Calculated properties

PBE+D3(BJ) gives a 2D slab of RhAsI [P3m1, no. 156] (3 layers) a near-Fermi-level density of states (DOS, window half-width ≈ 0.2 eV) of 0.566 states/eV per atom.
MACE-MPA-0 (machine-learned potential) gives a neutral Pt vacancy in PtNiSi [I-4m2] (24-atom cell, from the pure elements) a formation energy E_f of 2.4 eV.
HSE03 predicts that the (100) surface of O'3-NaNiO2 [C2/m] (7.5 Å film) has a calculated bandgap energy of 1.6 eV.
DFT-PBE gives Sc2Sb2Se3Te3 [Pm, no. 6] a density of 5.077 g/cm^3, a mean NN distance of 2.797 Å, a unit-cell parameter a of 7.142 Å, a b of 4.071 Å, a c of 11.01 Å and a β (conventional cell) of 103.1 degrees.
DFT-HSE06 predicts that a sheet of Si3H (with Br for the outermost H) has a calculated smallest direct gap of 2.333 eV.
DFT-PBE gives CuAl2 [P-3m1, no. 164] a near-Fermi-level density of states (DOS, window half-width ≈ 0.4 eV) of 0.273 states/eV per atom.
DFT-HSE06 predicts that the (10-11) face of boron subphosphide (B6P) [R-3m, no. 166] (9.5 Å film) has a workfunction of 6.0 eV.
PET-OMat-S (machine-learned potential) gives AuW [Pm-3m, no. 221] a volume per atom of 17 Å^3/atom.
WC predicts that the (101) face of CuAl2-type RhZr2 (8.4 Å film) has a workfunction of 3.2 eV.
B3LYP gives Al4P3As [Amm2, no. 38] a calculated bandgap energy of 2.7 eV.
DFT-PBE predicts that the (11-20) surface of wurtzite MgTe [P63mc] (13.8 Å film) has an IP of 5.9 eV.
DFT-PBE predicts that the (11-20) surface of CoNiSi4 [R-3m] (5.7 Å film) has a mean NN distance of 2.313 Å, a separation of the film's two opposite outermost atomic planes of 3.875 Å and a shortest interatomic contact of 2.296 Å.